Task: estimate the HLE16 result for monoclinic HgS2Zn (space group P2_1/m, #11) (with the lattice vectors of CdHgS2).
Answer: hole mass (harmonic mean over directions) 0.734 m_e

Q: What does TASK give for chalcopyrite CdP2Si (biaxially strained by +1.5% in the (001) plane)?
A: The hole mass (harmonic mean over directions) is 0.318 m_e.
In experiments on unstrained CdP2Si (chalcopyrite, I-42d), the hole mass is 0.7 m_e.

Q: What does DFT (PBEsol) give for WTeO6 (space group P6/mmm) (-1.2% biaxial strain in the (11-20) plane) (remark: doubtful)?
A: The hole mass (harmonic mean over directions) is 1.605 m_e.

Task: estimate the mTASK result for monoclinic C4H4O2 (space group P2_1, #4) (remark: doubtful).
Answer: hole mass (harmonic mean over directions) 3.111 m_e

Q: What does SG4 give for ilmenite-type O3SiZn (space group R-3, #148) (+2% biaxial strain parallel to (10-10), zero out-of-plane strain) (remark: doubtful)?
A: The hole mass (harmonic mean over directions) is 1.952 m_e.

Task: estimate the DFT-LDA result for rhombohedral Al4C3 (space group R-3m, #166) (sheared by +3.38% between the [0001] and [11-20] axes).
Answer: hole mass (harmonic mean over directions) 0.759 m_e, energy relative to the unstrained cell 4.373 meV/atom and shear stress 3.671 GPa

Task: estimate the rev-vdW-DF2 result for Ga4Ge4Te3S (space group Pm) (remark: doubtful: the gap is so narrow that the bands may be inverted).
Answer: hole mass (harmonic mean over directions) 0.244 m_e

Task: estimate the GLLB-SC result for monoclinic CdSSe2Te3Zn5 (space group Pm, #6).
Answer: hole mass (harmonic mean over directions) 0.274 m_e

Task: estimate the DFT (PBEsol) result for Sc2LiAgS4 (space group Ima2).
Answer: hole mass (harmonic mean over directions) 0.618 m_e

Q: What does DFT (r2SCAN) give for tetragonal Li2MnSe4Sn (space group I-4, #82) (biaxially strained by -1.5% in the (110) plane) (remark: doubtful)?
A: The hole mass (harmonic mean over directions) is 1.125 m_e.

Q: What does DFT (PBEsol) give for triclinic F6MnTi (space group P-1, #2) (-3% biaxial strain parallel to (010), zero out-of-plane strain) (remark: doubtful)?
A: The hole mass (harmonic mean over directions) is 1.618 m_e.

Q: What does DFT (PBEsol) give for monoclinic CaF6Te (space group C2/m, #12) (remark: doubtful)?
A: The hole mass (harmonic mean over directions) is 1.366 m_e.

Task: estimate the r2SCAN+D3(BJ) result for InSeS (space group P21/c) (remark: doubtful).
Answer: hole mass (harmonic mean over directions) 1.008 m_e

Task: estimate the DFT-LDA result for triclinic C10H8Br2F2N2Pd (space group P-1, #2) (remark: doubtful).
Answer: hole mass (harmonic mean over directions) 3.427 m_e

Q: What does DFT (r2SCAN) give for tetragonal GeO4Ti (space group I-4, #82) (biaxially strained by +0.75% in the (001) plane) (remark: doubtful)?
A: The hole mass (harmonic mean over directions) is 3.305 m_e.

Task: estimate the DFT-LDA result for a freestanding sheet of S4SeTeZr3.
Answer: hole mass (harmonic mean over directions) 0.208 m_e

Q: What does rMS-RPBEl give for rhombohedral F3H3Mo (space group R3m, #160) (under 4 GPa pressure)?
A: The hole mass (harmonic mean over directions) is 1.531 m_e.

Q: What does DFT (r2SCAN) give for 21R-SiC (space group R3m) (remark: doubtful: the result may have an error that comes from the set-up or the analysis)?
A: The hole mass (harmonic mean over directions) is 0.599 m_e.
As measured, SiC (α, P63mc) has a hole mass of 1 m_e (weighted average).

Task: estimate the DFT (PBEsol) result for SrCaCu4O4 (space group I-4m2) (+4.5% shear strain between [100] and [001]).
Answer: hole mass (harmonic mean over directions) 0.589 m_e, energy relative to the unstrained cell 2.182 meV/atom and shear stress 1.152 GPa

Task: estimate the DFT (r2SCAN) result for LuBiO4 (space group I41/amd).
Answer: hole mass (harmonic mean over directions) 0.747 m_e

Task: estimate the r2SCAN+rVV10 result for trigonal Br2Yb (space group P-3m1, #164) (remark: 4f levels left out).
Answer: hole mass (harmonic mean over directions) 0.973 m_e

Task: estimate the DFT (PBEsol) result for Hf2Ag2ZnF14 (space group C2/m) (at 7.5 GPa) (remark: doubtful).
Answer: hole mass (harmonic mean over directions) 2.130 m_e

Task: estimate the HSE06+D3 result for face-centered cubic Ar (under 6 GPa pressure) (remark: doubtful).
Answer: hole mass (harmonic mean over directions) 1.448 m_e

Task: estimate the hybrid DFT (HSE06) result for cubic Cl6SiSr (space group Fm-3m, #225) (remark: doubtful).
Answer: hole mass (harmonic mean over directions) 2.151 m_e